First-principles data

* amorphous SiO₂ with surface densities of 2.1 OSi(CH3)3 and 2.1 OH per nm², surface O atom (bonded to Si, and to Hf of the adsorbate; 3.2 Å below the adsorbate-free surface's top heavy atom) beside reacted Hf(OMe)4 (turned into C4H13HfO4 (with H from the slab, on O)), adsorption density 0.69 nm⁻²: r2SCAN+rVV10 (remark: one small patch, and a learned potential made the glass; the surface is metastable, as it has a lower form; other products may be lower) oxygen–silicon bond length 1.59 Å, d(O–Hf_ads) 2.08 Å